ordered ReS1.5Se0.5 (#2), freestanding sheet, 2 layers by TASK => theoretical band gap 1.36 eV
(110)-oriented post-perovskite NaCoF3 surface, 11.4 Å film by hybrid DFT (HSE06) => average distance from each atom to its closest neighbor 2.043 angstrom, film thickness t from the outermost nuclear positions 10.74 angstrom, min. internuclear distance 1.901 angstrom
Cs2La2SSe3 (#156), As_Se center (site 2 of 3), 16.7% As by r²SCAN+D3(BJ)-ATM => net spin magnetic moment per cell 1 μB, highest spin moment of any atom 0.679 μB
(001)-oriented Pd3AsSe surface (#12), 19.2 Å film by hybrid DFT (HSE06) => theoretical band gap 0.00 eV
Mg2Sc2Zr (I4/mmm) by DFT (PBEsol) => wavenumber of the lowest-lying optical phonon at the Brillouin zone centre (negative if imaginary) 120.5 cm^-1
(100)-oriented TaPd8 surface (#139), 12.4 Å film by DFT (r2SCAN) => average distance from each atom to its closest neighbor 2.695 angstrom, film thickness t from the outermost nuclear positions 10.96 angstrom, min. internuclear distance 2.664 angstrom
YHf4Co5 (#123) by DFT (PBEsol) (remark: without LO-TO splitting) => highest Γ-point phonon frequency 199 cm^-1
Mo2SSe2Te, V_Se^{0} center (site 1 of 2) in a sheet, 36-atom cell by hybrid DFT (HSE06) (remark: doubtful) => electron affinity 3.73 eV
Na2AuCoO4 (Amm2), F substituting for O (5-fold site), 1 in 16 by HISS (remark: not the ground state) => theoretical maximum gap around the Fermi energy 3.783 eV, theoretical HOMO-LUMO gap 3.783 eV, net spin magnetic moment per cell 9 μB, highest spin moment of any atom 2.584 μB
(110)-oriented IrNiSi surface (#216), 3.8 Å film by hybrid DFT (HSE06) => work function φ 5.25 eV
BeCdSn2As4 (#82) by DFT (PBEsol) => isotropic shear modulus μ (Hill approximation) 31.25 GPa, Young's modulus (Voigt–Reuss–Hill average) 79.96 GPa, elastic modulus C11 86.93 GPa, elastic modulus C12 47.02 GPa, elastic modulus C13 46.06 GPa, elastic modulus C33 91.61 GPa
La3Au2As4, (010)-oriented slab, about 8 Å thick (on the ordered crystal's own axes) by hybrid DFT (HSE06) => theoretical band gap 0.00 eV
Co3Pd2 (#187), Ir_Co center (site 2 of 4), 16.7% Ir by PBEsol+DMFT => largest persistent d-electron local moment in the paramagnet 1.234 μB, highest instantaneous on-site magnetic moment of the d electrons 1.764 μB
(110)-oriented GaAlNP surface (#26), 15.2 Å film by DFT (PBEsol) => electron affinity 4.26 eV
WRhPt (Imm2), (100) surface, 6.8 Å film by DFT (r2SCAN) => DOS within ~0.2 eV of E_F 0.945 states/eV per atom
(110)-oriented AuAsTe surface (#14), 8.4 Å film by DFT (r2SCAN) => γ_surf 0.44 J/m2